Within r2SCAN, a neutral vacant manganese site (next to 4 I and 2 Se) in MnSbSe₂I in C2/m (30-atom host supercell) is found to have a mean outward shift of the defect site's first shell of neighbours of 0.039 Å and a largest shift of a host atom of 0.135 Å.